Simulation summary

gaseous SiMe2F(NHSiMe3), name: fluorodimethyl(trimethylsilylamino)silane by binary-encounter-Bethe (BEB) theory on Hartree-Fock orbitals with an ωB97M-V threshold (remark: this method missed its lab check) => maximum total EI cross section 22.8 Å²
gas-phase protolysis TaH3Cp2 + HBr → TaH2Cp2Br + H2 by transition-state theory with Eckart tunneling on ωB97M-V//ωB97X-D3(BJ) (remark: this method missed its lab check on rates) => log10(k∞/cm³ molecule⁻¹ s⁻¹) at 100 °C -19.9, log10(k∞/cm³ molecule⁻¹ s⁻¹) at 200 °C -18.3, log10(k∞/cm³ molecule⁻¹ s⁻¹) at 300 °C -17.2, log10(k∞/cm³ molecule⁻¹ s⁻¹) at 400 °C -16.4
(-111) facet of monoclinic HfO2 hydroxylated to 2.3 terminal and 2.3 bridging OH sites per nm², band of the symmetric C-H stretch of CH3 bonded to C (mixed with the symmetric C-H stretch of CH2 bonded to two C; one mode per cell) at the reacting site after the step O-H* + Si(nPr)Cl3 → O-Si(nPr)Cl2* + HCl, lateral cell size 1.3 nm² by r²SCAN+rVV10 (remark: not checked against measurements; the product may have lower forms) => IIR per cell (E ⊥ surface) 14 km/mol
gas-phase dissociation ScCl2(NMe2) → ScCl(NMe2) + Cl by B2GP-PLYP-D3(BJ)//ωB97X-D3(BJ) (remark: not checked against measurements) => bond dissociation energy at 0 K 5.41 eV
reaction Ni(cyclo[CCHCHCHCH])(Cp)* → Ni(Cp)* + cyclo[CCHCHCHCH]* on Ni/Si-terminated NiSi(010) (axes b < a < c) by r²SCAN+rVV10//rev-vdW-DF2 (remark: the same calculation in rev-vdW-DF2 missed its lab check; an adsorbate's ring lies on the surface, and has nearly left its metal; the surface itself rearranges; the barrier may be far too high, as the path may not begin at the reactant's lowest pose) => barrier height from the adsorbed reactant to the transition state 0.47 eV
amorphous In-Ga-Zn-O (In:Ga:Zn = 3:1:2), O atom (bonded to 2 In, 1 Ga and 1 Zn; 2.71 Å from the defect) at an O vacancy with one H 2.3 Å away (charge -1; as H on metal; the missing O was bonded to 3 In and 1 Ga; the metals nearest to the vacant site are Ga at 1.8 Å, In at 2.1 Å, In at 2.3 Å, In at 2.7 Å and Zn at 3.0 Å) by HSE06 on r²SCAN geometries (remark: such values missed their lab check; a learned potential made the glass; the structure isn't a minimum in HSE06; it may ionize in a larger cell; metals trap two of the electrons, and in HSE06 such forms are almost never as stable as charge +1; the sign means little, as η is near 1) => ¹⁷O QCC (C_Q) 4.05 MHz
3C-SiC (space group F-43m), rhodium dopant on a silicon site, 3C polytype, charge -1, spin 1, about Cs symmetry, nucleus: C with 3 Si at 1.84 to 1.87 Å and 1 Rh at 2.02 Å, 2.02 Å from the atom with the most spin, the lower in isotropic coupling's size of 2 such by DD-PBE0 on HSE06 geometries (remark: the ground state is unsure) => A_iso(¹³C) 0.67 MHz, axial component b of the carbon-13 hyperfine tensor (A∥ = a + 2b) 4.04 MHz, Voronoi atomic spin population ρ 0.105 electrons
bromellite (BeO), tungsten dopant on a beryllium site by DD-RSH-CAM => d_min(W–O), q = +1 1.87 Å, W displacement from the ideal lattice site, charge state +1 0.31 Å, d_min(W–O), q = 0 1.97 Å, W displacement from the ideal lattice site, charge state 0 0.39 Å, d_min(W–O), q = -1 1.96 Å, W displacement from the ideal lattice site, charge state -1 0.59 Å
baddeleyite (ZrO2), hydrogen–tantalum complex (H(i)–Ta(Zr)), energetically preferred configuration in each charge state by hybrid DFT (HSE06) (remark: the pair may not be bound; not checked against measurements) => lowest principal value of the elastic dipole tensor for q = +2, EF = E_VBM (positive = expansive) -9.2 eV, intermediate principal value of the force dipole tensor (elastic dipole, positive for dilation of the crystal) in the +2 charge state, EF at the valence band top -0.1 eV, largest elastic dipole eigenvalue at charge +2, Fermi energy at the valence-band maximum (positive if the lattice expands) 1.3 eV
β-Si3N4 (space group P63/m), germanium–carbon complex (Ge(Si)–C(Si)), overall spin moment 0 μB when the defect charge is -2, 1 μB when it is -3, metastable arrangement when it is -2 by hybrid DFT (HSE06) (remark: one charge is never the lowest (negative U); such values missed their lab check) => structural relaxation energy of the q = -2 state from the atomic positions of the q = -3 state 1.58 eV
amorphous In-Ga-Zn-O (In:Ga:Zn = 2:3:1), O atom (bonded to 3 Ga; 2.85 Å from the defect) at an O vacancy (charge +2; the missing O was bonded to 1 In and 2 Ga; nearest metals Ga at 2.4 Å, In at 2.5 Å, Ga at 3.4 Å, In at 3.4 Å and Ga at 3.4 Å) by DFT (r2SCAN) (remark: not checked against measurements; a learned potential made the glass; includes a lasting rearrangement of the glass; without the cell's charged background, about 0.2 eV higher per unit of positive charge; with the core hole its sign may differ) => O 1s binding energy shift in the initial-state approximation, relative to the O mean in the pristine film 0.07 eV, ΔEB(O 1s, initial state) with respect to the same site in the defect-free cell 0.23 eV
Ni on S's site in free-standing monolayer 1T-SnS2 by dielectric-dependent range-separated hybrid r²SCAN (remark: the defect holds the carrier little better than the perfect sheet does; the same atoms are lower as another defect; a charge is only barely stable; such values missed their lab check) => double donor level (1+/2+) above Ev 0.67 eV, double donor level (1+/2+) below Ec 2.91 eV, (+2/+1) charge transition level relative to the vacuum level -7.35 eV
single molybdenum adatom on platinum (111) subjected to 1.5% in-plane biaxial compression by DFT-PBEsol (remark: not checked against measurements) => surface migration energy by the hopping mechanism, easiest direction 0.288 eV
amorphous In-Ga-Zn-O (In:Ga:Zn = 3:2:1), O atom (bonded to 3 In and 1 Ga; 3.54 Å from the defect) at an O vacancy holding one H (charge +1; as H on metal; the missing O was bonded to 3 In and 1 Ga; nearest metals In at 2.1 Å, In at 2.3 Å, In at 2.3 Å, Ga at 2.4 Å and Ga at 3.7 Å) by DFT (r2SCAN) (remark: such values missed their lab check; a learned potential made the glass) => ¹⁷O QCC (C_Q) 4.71 MHz, electric-field-gradient (EFG) asymmetry η 0.45
an extra Co atom in amorphous La2Hf2O7, charge 0, mean over cells' lowest sites by HSE06 on r²SCAN geometries (remark: not checked against measurements; a learned potential made the glass; the glass settled further in some cells) => solution energy relative to an isolated Co atom -1.30 eV
Ge, antimony–carbon complex (Sb(Ge)–C(Ge)), at the measured lattice, charge +1, C3v symmetry, local vibrational mode: the 2nd highest of 2 by DFT-PBEsol => harmonic frequency calculated in the 64-atom host supercell with one k-point 466 cm⁻¹
(Sr, Hf) co-doped layered hexagonal AlN with 4.17% Sr and 4.17% Hf on the cation sites, layers held flat, no applied stress, one SQS realization with cell contents Al44Sr2Hf2N48 by r²SCAN+rVV10 (remark: not checked against measurements) => cell length a 3.346 Å, lattice constant c 4.240 Å
bare W(110), N atom (bonded to N, and to 3 W of the surface) of intact adsorbed N2O, coverage 0.88 per nm² by r²SCAN ΔSCF on r²SCAN+rVV10 geometries (remark: its lab check passed, but had no case like this; at best metastable, as a reacted form is lower) => N 1s binding energy (referenced to the Fermi level, calibrated to one measured line) 397.82 eV
alpha-Al2O3 (space group R-3c), scandium dopant on an aluminum site, charge +1, spin 1/2, about C1 symmetry, nucleus: Al with 6 O at 1.84 to 1.97 Å, 1.92 Å from the atom with the most spin by r²SCAN on HSE06 geometries => Voronoi atomic spin population ρ -0.004 electrons
RuSi (space group Pm-3m), Pt migration by the vacancy mechanism, on Si's site, paired with a vacancy of Si, rich limits set by the pure elements or spontaneous vacancies, ignoring other compounds by DFT (r2SCAN) (remark: this method missed its lab check; an upper bound; diffusion in real samples may be far faster) => Ea for diffusion, equilibrium cv, Ru-rich 2.63 eV, Ea for diffusion, equilibrium cv, Si-rich 2.90 eV
cubic Ag (space group Fm-3m), vacancy–carbon complex (V(Ag)–C(i)) by RPBE + defect scattering theory => Δρ0/c in the dilute limit 10.5 μΩ cm per at.%
gaseous CoCl2(py), name: dichloro(pyridine)cobalt by G0W0@ωB97X-D3(BJ)//ωB97X-D3(BJ) (remark: not checked against measurements) => ionization energy of occupied level 1, counted from the highest, degenerate levels grouped 9.7 eV, ionization energy of occupied level 2, counted from the highest, degenerate levels grouped 10.0 eV, ionization energy of occupied level 3, counted from the highest, degenerate levels grouped 10.1 eV, ionization energy of occupied level 4, counted from the highest, degenerate levels grouped 10.3 eV, ionization energy of occupied level 5, counted from the highest, degenerate levels grouped 10.4 eV, ionization energy of occupied level 6, counted from the highest, degenerate levels grouped 10.8 eV
GeSe with an amorphous structure, reaction Ge-Ge + H2O → Ge-OH + H-Ge of one molecule with one Ge-Ge bond, for one 2.59 Å Ge–Ge bond giving a low transition state and a low product, where the attacked Ge has 2 Se and 1 Ge nearest neighbours and the leaving Ge has 3 Se and 1 Ge at 107°, 116° and 122° to the bond by r²SCAN+rVV10 (remark: a learned potential made the glass; the highest of 2 saddles) => transition-state ΔZPE with respect to the free molecule and the bare glass 0.04 eV
cubic Cu2O (space group Pn-3m), hydrogen–sodium complex (H(i)–Na(Cu)), energetically preferred configuration in each charge state by hybrid DFT (HSE06) (remark: not checked against measurements) => donor level (0/1+) above Ev 0.93 eV